When a (21-30) grain boundary in Ru with C for its tight atom, in a 2-fold cell is calculated with PET-MAD (a learned potential), the grain boundary segregation energy per defect is -0.46 eV and the excess volume per unit area is 0.322 Å.

We ran HSE06 (VASP) on oxygen on the (111) face of aluminum with a layer of rhenium just beneath the top atomic layer and found that its adsorption energy of oxygen at a coverage of 1/4 ML is -4.22 eV, its differential O chemisorption energy (1/4 → 1/2 ML) is -4.56 eV, its ΔE_ads(O, 1/2 → 1 ML) is -5.32 eV and its Φ(1/4 ML) − Φ(clean) is 0.50 eV.

We ran OrbMol (a learned potential, on PBE0 structures) on HF2Si-OSiF3 and found that its D(Si–O) is 6.415 eV and its reaction energy with an F atom is -0.378 eV.

When a Σ19(331) grain boundary in Cu with S for its tight atom is calculated with PET-MAD (a learned potential), the grain boundary segregation energy per defect is -0.0949 eV, the interfacial energy of the grain boundary is 0.803 J m-2 and the excess volume per unit area is 1.31 Å.